Mo4Mn5CrCo2 in No. 12; r²SCAN (remark: doubtful: a missing or small moment may come from starting with too little spin, or none); formation energy 0.21 eV per atom
RuFe2Al3 in No. 123; SevenNet-l3i5 (machine-learned potential); formation energy -0.48 eV per atom
YFeGe in No. 129; MS0 (remark: doubtful: a missing or small moment may come from starting with too little spin, or none); formation energy -0.54 eV per atom
WCu7 in No. 225; LDA (remark: doubtful: it includes the strain energy of another functional's geometry); formation energy 0.35 eV per atom